First-principles data

At the HSE06 level, a complex of In at the Hf position and N at the O position in baddeleyite-type hafnium(IV) oxide (charge +3, spin 1/2, on the O site with 3 Hf at a mean 2.08 Å, about C1 symmetry, nucleus: Hf with 6 O at 2.06 to 2.16 Å and 1 N at 2.43 Å, 2.43 Å from the atom with the most spin) (remark: the isotropic part lacks core polarization) shows a hafnium-177 hyperfine interaction tensor eigenvalue closest to zero of -7.60 MHz, a ¹⁷⁷Hf principal hyperfine coupling constant (middle by magnitude) of -7.82 MHz and a largest-magnitude principal value of the ¹⁷⁷Hf hyperfine tensor of -10.1 MHz.